DFT results

1. cleavage of the Ge–Si bond by aqueous F⁻ in the GeH(GeH₃)₂-SiH₃ cluster model of SiGe, 3 further explicit waters, etchant at 1 mol/L, an alternative to the lowest path found, direct path with no adduct: PBE0-D3(BJ)/SMD//B3LYP-D4 (remark: this method missed its lab check; rough, as a constrained structure stands in for a saddle; ωB97M-V's barriers for Ge and SiGe are far above those from measured etch rates) Δ‡G at 25 °C (greatest increase from the reactants or any preceding local minimum) 186.9 kJ/mol
2. magnesium-doped HfO₂ in the polar Pca2_1 phase, Mg on 3.12% of cation sites with compensating V_O on 1.56% of O sites, clamped to the polar phase's (111) plane at -3% biaxial strain, in its own lowest orientation, one quasi-random Hf31MgO63 cell: LDA (remark: not checked against measurements) energy relative to the polar orthorhombic Pca2_1 film 0.0 meV per formula unit